Computed values

Pt6SiGe (space group I-42m) by MS-B86bl -> calculated band gap 0.0 eV
In6N2PAs3 (space group P1, no. 1), neutral P-on-As antisite defect (PAs) (site 2 of 3), pure-element reservoirs, 24-atom supercell by r²SCAN -> defect formation energy 0.0 eV
Sn2HgS3 (space group I4/mmm, no. 139) by r²SCAN -> density of states within about 0.2 eV of the Fermi level 0.273 states/eV per atom
BaPd2Cu3 (space group P6/mmm, no. 191), neutral missing Cu atom (VCu), 36-atom host supercell by r²SCAN+SOC -> density of states within about 0.4 eV of the Fermi level 0.297 states/eV per atom
AgBiTe2 (space group R-3m, no. 166), neutral missing Te atom (VTe), 28-atom host supercell by GGA-PBEsol -> density of states within about 0.4 eV of the Fermi level 0.259 states/eV per atom
Zr2TiSnS2Se6 (space group P1, no. 1) by MACE-MPA-0 (machine-learned potential) (remark: doubtful: it includes the strain energy of another functional's geometry) -> energy of mixing from ZrSnSSe3 and ZrTiSSe3 in the Cm structure 11.29 meV/atom
Pt3Ni7 (space group Pmm2), (110) surface, 4.2 Å film by HISS -> calculated band gap 0.0 eV
Ba3NiO4 (space group R-3c, no. 167), Ir incorporated on the Ni sublattice (IrNi), substitution level 1/4 by GGA-PBEsol -> lattice constant a 7.775 Å, lattice constant c 16.47 Å, mean distance from the doped site to its 3 nearest neighbours 1.882 Å, change in volume per atom 0.790 %
AgCuInGaSe4 (space group I-4), Tl substituting for In, 1 in 4 by PBE0 -> calculated widest gap near the Fermi level 1.326 eV, calculated gap between filled and empty levels 1.326 eV
Ca2VIr3 (space group P6_3/mmc, no. 194) by GGA-PBEsol -> bulk modulus 163 GPa
Ru2Ni3CuAl6 (space group P4mm), neutral Cu-on-Al antisite (site 1 of 6), 48-atom cell by HISS -> density of states within about 0.4 eV of the Fermi level 0.285 states/eV per atom
Li2PbGeS3Se (space group Cm), (010) surface, 9.2 Å film by SevenNet-0 (machine-learned potential) -> surface energy 0.3 J/m2
SnGeTe2 (space group Pmc2_1, no. 26), two-dimensional (2D) nanosheet, layer count 2 by LDA (remark: doubtful: the cells may differ in a second way, such as a distortion that only some of them made, so their differences needn't come from the stated change) -> electron affinity 3.6 eV
LiGdO2 (space group Pnma, no. 62), (001) face, d_slab = 7.9 Å by r²SCAN -> net moment 1.8 μB/atom
Zr3N2 (space group Immm, no. 71), neutral missing Zr atom (VZr) (site 1 of 2), supercell size: 35 atoms, chemical potential limit: Zr-rich by PET-MAD-S 1.6 (machine-learned potential) -> defect formation energy 3.9 eV
MoSi2-type Au2Al, (101) face, d_slab = 12.4 Å by HISS (remark: doubtful) -> work function 4.7 eV
Y2Rh3Ge (space group R-3m, no. 166), Ga incorporated on the Ge sublattice (GaGe), substitution level 1/4 by WC (remark: doubtful: it includes the strain energy of another functional's geometry) -> substitution energy 0.2 eV
Tl4ZrTe4 (space group C2/m, no. 12), Sb incorporated on the Te sublattice (SbTe) (next to 4 Tl and 2 Zr), substitution level 1/12 by SCAN+rVV10 (remark: doubtful) -> substitution energy 1.3 eV
InGaNAs (space group Pmc2_1, no. 26), (110) face, d_slab = 6.6 Å by r²SCAN -> surface energy 0.7 J/m2
SrPd2Al (space group Pmmn, no. 59) by HSE06 -> calculated band gap 0.0 eV
tetragonal InTe, Li incorporated on the In sublattice (LiIn) (4-fold site), substitution level 1/16 by r²SCAN -> lattice constant a 8.399 Å, lattice constant c 7.227 Å, mean distance from the doped site to its 4 nearest neighbours 2.854 Å, change in volume per atom -4.089 %
Cu2Al3 (space group P-3m1, no. 164), Sc incorporated on the Cu sublattice (ScCu), substitution level 1/18 by r²SCAN+rVV10 -> density of states within about 0.4 eV of the Fermi level 0.302 states/eV per atom
Sr3Al2Si2 (space group Immm, no. 71) by GGA-PBEsol -> density of states within about 0.2 eV of the Fermi level 0.308 states/eV per atom
TiPt8 (space group I4/mmm, no. 139) by LDA -> density of states within about 0.4 eV of the Fermi level 0.842 states/eV per atom
FeSi-type RuSi, Pd incorporated on the Si sublattice (PdSi), substitution level 1/16 by MACE-MPA-0 (machine-learned potential) -> substitution energy 2.5 eV
Au5Ag4In3 (space group Cm, no. 8), neutral missing In atom (VIn) (next to 3 Ag, 5 Au and 4 In), 36-atom host supercell by HSEsol -> density of states within about 0.4 eV of the Fermi level 0.235 states/eV per atom
LaIr4B4 (space group P4_2/n, no. 86), neutral missing B atom (VB), 36-atom host supercell by GGA-PBEsol (remark: doubtful: the cell isn't fully relaxed) -> density of states within about 0.4 eV of the Fermi level 0.369 states/eV per atom
Zn2CdTe3 (space group Cmc21), (100) surface, 19.7 Å film by r²SCAN+rVV10 -> electron affinity 3.5 eV
antifluorite Mg2Si by GGA-PBEsol -> bulk modulus 57 GPa; vs measured: bulk modulus = 55 GPa
BaCaZn2Sn2 (space group P-3m1, no. 164) by r²SCAN+SOC -> density of states within about 0.4 eV of the Fermi level 0.201 states/eV per atom
K4ZnCdPbSn (space group Cm, no. 8) by r²SCAN -> volume 37 Å³/atom
Ga4Al3AsSb6 (space group P1, no. 1), neutral missing Ga atom (VGa) (site 4 of 4), pure-element reservoirs, 42-atom supercell by LAK (remark: doubtful: it includes the strain energy of another functional's geometry) -> defect formation energy 2.3 eV